Computed values

crystal & space group & method & remark & result \\
\hline
ScCo2Ga3 & Cmcm & r²SCAN & With all its spins parallel, the crystal lies 4.7 meV per spin above this order in r2SCAN, which is far less than in the model. So its spins don't follow the model, and none of these values can be relied on & Curie–Weiss temperature -168 K \\
C11H11NO3S & P-1 & HSE06 & - & theoretical band gap 4.49 eV \\
caesium monofluorophosphate & Pnma & r²SCAN & - & rigidity modulus 10.7 GPa; Young's modulus of elasticity 28.4 GPa; transverse contraction ratio 0.32; ρ_calc 4.12 g/cm3; bulk modulus under hydrostatic loading 26.2 GPa; universal anisotropy index A^U 0.24 \\
MgGa2Al2 & C2/c & r²SCAN & - & formation energy 0.03 eV per atom \\
CsLi2BrCl2 & Cmcm & r²SCAN + SOC & - & valence-band spin splitting 0.00 meV; spin-splitting parameter α of the valence band 0.00 eV Å; conduction-band spin splitting 0.00 meV; SOC-induced spin-splitting parameter α (conduction band) 0.00 eV Å \\
Rh2GaAl & P4/mmm & r²SCAN & - & electronic density of states at the Fermi level N(E_F) 0.27 per eV per atom \\
TmCoC2 & Amm2 & r²SCAN & - & elastic stiffness C11 242 GPa; elastic stiffness C12 80.9 GPa; elastic stiffness C13 100 GPa; elastic stiffness C22 442 GPa; elastic stiffness C23 196 GPa; elastic stiffness C33 364 GPa \\
AgAuSn2 & P2_1/m & r²SCAN & - & ρλ figure of merit along the worst transport axis 14.5 ×10⁻¹⁶ Ω m² \\